- C40 NbGe₂(101̄0)/cubic Ge(110): r²SCAN+rVV10 with HSE06 band edges (remark: this method failed a lab check: a barrier's change between two metals on one substrate) barrier height Φ_Bn 0.780 eV, barrier height Φ_Bp -0.109 eV
- P6/mmm HfB2(10-11) on F-43m AlP(110): r²SCAN+rVV10 with HSE06 band edges (remark: this method failed a lab check: a barrier's change between two metals on one substrate) barrier height Φ_Bn 0.566 eV, barrier height Φ_Bp 1.70 eV
- fcc Pt(100)/cubic SrSe(100): r²SCAN+rVV10 with HSE06 band edges (remark: this method failed a lab check: a barrier's change between two metals on one substrate) barrier height Φ_Bn 1.38 eV, barrier height Φ_Bp 1.56 eV
- cubic V₃Si(100)/cubic SrO(100): r²SCAN+rVV10 with HSE06 band edges (remark: this method failed a lab check: a barrier's change between two metals on one substrate) barrier height Φ_Bn 1.22 eV, barrier height Φ_Bp 3.55 eV